CN4Sc5 (I4/m) was studied in r²SCAN, where its density equals 4.17 g/cm³, its energy relative to the most stable decomposition products equals 100 meV/atom, its cohesive energy Ec equals 6.45 eV atom⁻¹ and its D(EF) equals 0.28 per eV per atom.

Bi2Pm (Pnma) was studied in r²SCAN, where its density equals 9.89 g/cm³, its energy relative to the most stable decomposition products equals 66 meV/atom and its D(EF) equals 0.68 per eV per atom.

IrTaTi4 (C2/m) was studied in r²SCAN, where its density equals 9.59 g/cm³, its energy relative to the most stable decomposition products equals 20 meV/atom, its cohesive energy Ec equals 6.03 eV atom⁻¹ and its D(EF) equals 1.08 per eV per atom.

Within r²SCAN, B16MoPt15 (Cm) is found to have a density of 14.33 g/cm³, an energy relative to the most stable decomposition products of 64 meV/atom, a cohesive energy Ec of 6.11 eV atom⁻¹ and a D(EF) of 0.26 per eV per atom.

C16FeNb8Ti7 (P-1) (spin-restricted) was studied in r²SCAN, where its density equals 6.49 g/cm³, its cohesive energy Ec equals 7.28 eV atom⁻¹ and its D(EF) equals 0.282 per eV per atom.

Within r²SCAN, CdGe2MgP4 (I-4) is found to have a density of 3.79 g/cm³, an energy relative to the most stable decomposition products of 0 meV/atom and a cohesive energy Ec of 3.30 eV atom⁻¹.

AuGaZr (P-6m2) was studied in r²SCAN, where its density equals 10.70 g/cm³, its energy relative to the most stable decomposition products equals -38 meV/atom, its cohesive energy Ec equals 4.66 eV atom⁻¹ and its D(EF) equals 0.30 per eV per atom.

Within r²SCAN, K2O9Si4 (P-1) is found to have a density of 2.34 g/cm³, an energy relative to the most stable decomposition products of -4 meV/atom and a cohesive energy Ec of 5.92 eV atom⁻¹. Measurements on K2O9Si4 (phase not stated) find a density of 2.335 g/cm³.

Within r²SCAN, pyrochlore Bi2O7Zr2 is found to have a density of 7.67 g/cm³, an energy relative to the most stable decomposition products of 75 meV/atom and a cohesive energy Ec of 5.81 eV atom⁻¹.

WGe2 (I4/mmm) was studied in r²SCAN, where its density equals 12.10 g/cm³, its energy relative to the most stable decomposition products equals 127 meV/atom, its cohesive energy Ec equals 5.12 eV atom⁻¹ and its D(EF) equals 0.19 per eV per atom. Experiment gives WGe2 (I4/mmm) a density of 12.1 g/cm³ (MoSi2 type, X-ray density, Ge-rich limit of homogeneity range, X-ray powder diffraction).

GaLi2Pd (F-43m) was studied in r²SCAN, where its density equals 5.71 g/cm³, its energy relative to the most stable decomposition products equals -22 meV/atom, its cohesive energy Ec equals 3.06 eV atom⁻¹ and its D(EF) equals 0.34 per eV per atom.

CuO3Ti (P-1) was studied in r2SCAN+U, where its density equals 5.04 g/cm³ and its energy relative to the most stable decomposition products equals 40 meV/atom.

GdInO3 (Ibca) was studied in r²SCAN, where its density equals 7.35 g/cm³, its energy relative to the most stable decomposition products equals 61 meV/atom and its cohesive energy Ec equals 5.72 eV atom⁻¹.

Within r²SCAN, chalcopyrite AgAlS2 (I-42d) is found to have a density of 3.89 g/cm³ and a cohesive energy Ec of 4.01 eV atom⁻¹. Measurements on it find a density of 3.94 g/cm³ (chalcopyrite).

Within r²SCAN, Al31Li (Pm-3m) is found to have a density of 2.73 g/cm³, an energy relative to the most stable decomposition products of 5 meV/atom and a D(EF) of 0.41 per eV per atom.

Al2ErSi2 (P-3m1) was studied in r²SCAN, where its density equals 4.70 g/cm³, its energy relative to the most stable decomposition products equals 5 meV/atom and its D(EF) equals 0.29 per eV per atom.

Within r²SCAN, AlGa3P4 (I-42m) is found to have a density of 3.67 g/cm³, an energy relative to the most stable decomposition products of 3 meV/atom and a cohesive energy Ec of 3.78 eV atom⁻¹.

Within r²SCAN, Hf4N6Sr (Cmcm) is found to have a density of 10.25 g/cm³, an energy relative to the most stable decomposition products of -39 meV/atom and a cohesive energy Ec of 6.95 eV atom⁻¹.

AgBi2Pm (P4/nmm) was studied in r2SCAN+rVV10, where its density equals 10.42 g/cm³, its energy relative to the most stable decomposition products equals -16 meV/atom and its D(EF) equals 0.36 per eV per atom.

Within r2SCAN+rVV10, As2GeSe4 (R-3m) is found to have a density of 5.63 g/cm³, an energy relative to the most stable decomposition products of 73 meV/atom and a cohesive energy Ec of 3.12 eV atom⁻¹.

Nd2Se4Sr (I-42d) was studied in r2SCAN+rVV10, where its density equals 6.28 g/cm³ and its energy relative to the most stable decomposition products equals -2 meV/atom.

Within r2SCAN+rVV10, CaSb2Ti (R-3m) is found to have a density of 5.30 g/cm³, an energy relative to the most stable decomposition products of 48 meV/atom, a cohesive energy Ec of 3.99 eV atom⁻¹ and a D(EF) of 0.29 per eV per atom.

S8Sn4Tl (C2/m) was studied in r2SCAN+rVV10, where its density equals 4.28 g/cm³, its energy relative to the most stable decomposition products equals 41 meV/atom, its cohesive energy Ec equals 3.62 eV atom⁻¹ and its D(EF) equals 0.23 per eV per atom.

MnNi4 (Cmmm) was studied in r2SCAN+rVV10, where its density equals 8.81 g/cm³, its energy relative to the most stable decomposition products equals 2 meV/atom, its cohesive energy Ec equals 4.78 eV atom⁻¹ and its D(EF) equals 0.55 per eV per atom.